non-crystalline Si3N4 with 4.3 F and 4.3 NH terminations per nm², C atom (bonded to 3 H and N; one of 8 alike) of intact adsorbed Hf(NMe2)4, surface concentration Γ = 0.86 nm⁻² / r²SCAN+rVV10 (remark: one small patch, and a learned potential made the glass; the surface is metastable, as it has a lower form) / shortest bond length C-H: 1.09 Å / longest bond length C-H: 1.10 Å / bond length C-N: 1.45 Å / height above the adsorbate-free surface's top heavy atom: 2.3 Å